Computed values

| Compound | Space group | System | Theory | Average DOS within approximately ±0.2 eV of the Fermi level [states/eV per atom] |
|---|---|---|---|---|
| Nb3Sc2Zn | P4/mmm | on the lattice of Zr3Sc2Zn | HSE06 | 0.670 |